Computed values

hydroxylated ($\bar{1}$11) facet of m-HfO$_2$ bearing 2.3 terminal and 2.3 bridging OH groups plus 2.3 adsorbed H$_2$O per nm², N atom (in C8H24N4Ta; bonded to 2 C and Ta, and to Hf of the surface) of the adsorbed product of the step O-H* + Ta(NMe2)5 → O-Ta(NMe2)4* + HNMe2, coverage 0.76 × 10¹⁴ cm⁻² by PBEsol ΔSCF on r2SCAN+rVV10 geometries (remark: its lab check passed, but had no case like this; the product may have lower forms) => N 1s core ionization energy (relative to the vacuum level of the surface with no adsorbate, calibrated using one experimental peak) 402.57 eV
bare monoclinic ZrO2(-111), N atom (bonded to 2 C and Si, and to Zr of the surface; one of 2 alike) of intact adsorbed SiH(NMe2)3, coverage 0.75 per nm² by HSE06 ΔSCF on r2SCAN+rVV10 geometries (remark: its lab check passed, but had no case like this) => N 1s core ionization energy (relative to the vacuum level of the surface with no adsorbate, calibrated using one experimental peak) 403.00 eV
silicon (100) surface in the 2×1 reconstruction with one hydrogen atom bonded to each dimer atom, N atom (in C6H18N3V; bonded to 2 C and V; one of 3 alike) of the adsorbed product of the step Si-H* + V(NMe2)4 → Si-V(NMe2)3* + HNMe2, coverage 0.85 × 10¹⁴ cm⁻² by r2SCAN ΔSCF on r2SCAN+rVV10 geometries (remark: its lab check passed, but had no case like this; the product may have lower forms) => N 1s core ionization energy (relative to the vacuum level of the surface with no adsorbate, calibrated using one experimental peak) 402.65 eV
AlN(10$\bar{1}$0) with coadsorbed NH$_2$ and H, one on each first-layer Al and N atom, respectively, surface N atom (bonded to 3 H and Al; donating an H bond to Br, donating an H bond to N; 0.1 Å above the adsorbate-free surface's top heavy atom) beside reacted HBr (split into Br (with no bond to the surface) and H (on N)), coverage 1.08 × 10¹⁴ cm⁻² by PBEsol ΔSCF on r2SCAN+rVV10 geometries (remark: its lab check passed, but had no case like this; other products may be lower) => N 1s core ionization energy (relative to the vacuum level of the surface with no adsorbate, calibrated using one experimental peak) 403.83 eV, binding energy offset of the nitrogen 1s photoemission peak from the substrate's own peak 2.89 eV
clean Ru(0001), N atom (bonded to H and 2 C, and to Ru of the surface) of intact adsorbed HNEt2, coverage 0.99 × 10¹⁴ cm⁻² by r2SCAN ΔSCF on r2SCAN+rVV10 geometries (remark: its lab check passed, but had no case like this) => E$_B$(N 1s) (E$_F$ = 0, calibrated to one experimental line) 399.61 eV
sandwich of non-crystalline HfO$_2$ between TaN(001) slabs (oxygen content raised by 4.8 atoms per nm²), N atom (bonded to 1 Al at 1.93 Å and 4 Ta at 2.16 to 2.37 Å; bonded to the added Al; 0.3 Å into the electrode from the electrode's outer plane) at Al on Ta's site (in the electrode's outer plane) in a stack by r2SCAN ΔSCF (remark: atoms' shifts narrowly missed their lab check; one small model of the interface; the stack has a lower, rebuilt form) => N 1s core-electron binding energy (CEBE) from the Fermi level, with one-line calibration to experiment 397.05 eV, ΔE$_B$(N 1s) relative to the electrode-interior average without the defect -0.97 eV
distorted, bare (100) slab of cubic TaN, N atom (bonded to H and 2 C, and to Ta of the surface) of intact adsorbed pyrrole, coverage 0.65 × 10¹⁴ cm⁻² by PBEsol ΔSCF on r2SCAN+rVV10 geometries (remark: its lab check passed, but had no case like this; the thin slab distorts; the surface is metastable, as it has a lower form; the slab is probably too thin, so it may be 0.4 eV off) => E$_B$(N 1s) (E$_F$ = 0, calibrated to one experimental line) 400.08 eV, binding energy offset of the nitrogen 1s photoemission peak from the substrate's own peak 1.44 eV
TiN(111), with a full layer of NH in the places of the next N, surface N atom (bonded to 3 Ti, and to Zr of the adsorbate; level with the adsorbate-free surface's top heavy atom) beside the adsorbed product of the step N-H* + Zr(NMe2)4 → N-Zr(NMe2)3* + HNMe2, coverage 1.08 per nm² by r2SCAN ΔSCF on r2SCAN+rVV10 geometries (remark: its lab check passed, but had no case like this; an idealized termination; the product may have lower forms) => E$_B$(N 1s) (E$_F$ = 0, calibrated to one experimental line) 395.88 eV, binding energy offset of the nitrogen 1s photoemission peak from the substrate's own peak -1.34 eV, initial-state contribution to the N 1s core-level shift relative to the substrate peak -1.32 eV, core-hole screening contribution to the N 1s BE shift relative to the substrate signal -0.02 eV
GaN(10$\bar{1}$0) with coadsorbed NH$_2$ and H, one on each first-layer Ga and N atom, respectively, surface N atom (bonded to 2 H, and to O of the adsorbate; accepting an H bond from N, donating an H bond to N; 0.5 Å above the adsorbate-free surface's top heavy atom) beside reacted atomic O (turned into H2NO (with NH2 from the slab, on Ga)), coverage 1.01 × 10¹⁴ cm⁻² by PBEsol ΔSCF on r2SCAN+rVV10 geometries (remark: its lab check passed, but had no case like this; other products may be lower) => N 1s core ionization energy (relative to the vacuum level of the surface with no adsorbate, calibrated using one experimental peak) 404.21 eV, binding energy offset of the nitrogen 1s photoemission peak from the substrate's own peak 2.98 eV
bare Ge(100), with buckled dimers (p(2×2)), N atom (in C6H14N; bonded to 2 C, and to Ge of the surface) of the adsorbed product of the step SiH3(NiPr2) → SiH3* + NiPr2*, coverage 0.78 per nm² by PBEsol ΔSCF on r2SCAN+rVV10 geometries (remark: its lab check passed, but had no case like this; the product may have lower forms) => N 1s core ionization energy (relative to the vacuum level of the surface with no adsorbate, calibrated using one experimental peak) 402.44 eV
hydroxylated hexagonal La$_2$O$_3$(0001) (10.0 OH/nm²), N atom (in C6H19N3OTa; bonded to 2 C and Ta; accepting an H bond from O; one of 2 alike) of the adsorbed product of the step O-Ta(NMe2)4* + H2O → O-Ta(NMe2)3(OH)* + HNMe2 (earlier: Ta(NMe2)5 binds at O-H and loses NMe2 as HNMe2), coverage 0.83 × 10¹⁴ cm⁻² by r2SCAN ΔSCF on r2SCAN+rVV10 geometries (remark: its lab check passed, but had no case like this; one of several forms of this termination; the surface is metastable, as it has a lower form; the product may have lower forms; a little less sure, as it converged slowly) => N 1s core ionization energy (relative to the vacuum level of the surface with no adsorbate, calibrated using one experimental peak) 401.37 eV
F-covered α-cristobalite SiO$_2$(101) (F coverage = 4.9 nm⁻²), N atom (bonded to 2 H and N) of intact adsorbed N2H4, coverage 0.61 × 10¹⁴ cm⁻² by HSE06 ΔSCF on r2SCAN+rVV10 geometries (remark: its lab check passed, but had no case like this) => N 1s core ionization energy (relative to the vacuum level of the surface with no adsorbate, calibrated using one experimental peak) 407.25 eV
NH$_2$-, OH- and NH-terminated amorphous Si$_2$N$_2$O (1.7, 3.4 and 3.4 per nm², respectively), surface N atom (bonded to 2 H, and to O of the adsorbate; donating an H bond to O; 0.7 Å above the adsorbate-free surface's top heavy atom) beside reacted O3 (split into O2 (on Si) and H2NO (with NH2 from the slab, with no bond to the surface)), coverage 0.85 × 10¹⁴ cm⁻² by r2SCAN ΔSCF on r2SCAN+rVV10 geometries (remark: its lab check passed, but had no case like this; one small patch, and a learned potential made the glass; the surface is metastable, as it has a lower form; other products may be lower; less sure, as electrons probably drifted into a level that the hole pulls down) => N 1s core ionization energy (relative to the vacuum level of the surface with no adsorbate, calibrated using one experimental peak) 406.51 eV, binding energy offset of the nitrogen 1s photoemission peak from the substrate's own peak 4.32 eV, core-hole screening contribution to the N 1s BE shift relative to the substrate signal 0.46 eV
hydroxylated wurtzite ZnO(0001) (5.6 bridging OH/nm²), N atom (in C3H10NOSn; bonded to 2 C and Sn, and to Zn of the surface) of the adsorbed product of the step O-SnMe(NMe2)2* + H2O → O-SnMe(NMe2)(OH)* + HNMe2 (earlier: SnMe(NMe2)3 binds at O-H and loses NMe2 as HNMe2), coverage 0.92 × 10¹⁴ cm⁻² by HSE06 ΔSCF on r2SCAN+rVV10 geometries (remark: its lab check passed, but had no case like this; the slab has an unscreened polarization field; the slab's own field lowers the top's lines by roughly 0.2 eV against the substrate's; the product may have lower forms) => N 1s core ionization energy (relative to the vacuum level of the surface with no adsorbate, calibrated using one experimental peak) 401.80 eV
hydroxylated α-Al$_2$O$_3$(0001) (15.3 bridging OH/nm²), N atom (in a molecule with no bond to the surface; bonded to 2 H and C; accepting an H bond from O, donating an H bond to O) of intact adsorbed BuNH2, coverage 0.73 × 10¹⁴ cm⁻² by r2SCAN ΔSCF on r2SCAN+rVV10 geometries => N 1s core ionization energy (relative to the vacuum level of the surface with no adsorbate, calibrated using one experimental peak) 403.86 eV
clean Ta(110), N atom (bonded to 5 Ta of the surface) of reacted NO (split into N (on Ta) and O (on Ta)), coverage 0.81 × 10¹⁴ cm⁻² by RPBE ΔSCF on r2SCAN+rVV10 geometries (remark: other products may be lower) => E$_B$(N 1s) (E$_F$ = 0, calibrated to one experimental line) 397.20 eV
(0001) surface of β-Si$_3$N$_4$ with NH$_2$ and NH coverages of 6.0 and 6.0 nm⁻², N atom (in a molecule with no bond to the surface; bonded to 2 C and Hf; accepting an H bond from N; one of 4 alike) of intact adsorbed Hf(NEtMe)4, coverage 0.67 × 10¹⁴ cm⁻² by r2SCAN ΔSCF on r2SCAN+rVV10 geometries (remark: its lab check passed, but had no case like this) => N 1s core ionization energy (relative to the vacuum level of the surface with no adsorbate, calibrated using one experimental peak) 402.10 eV, binding energy offset of the nitrogen 1s photoemission peak from the substrate's own peak 1.68 eV, initial-state contribution to the N 1s core-level shift relative to the substrate peak 1.42 eV, core-hole screening contribution to the N 1s BE shift relative to the substrate signal 0.26 eV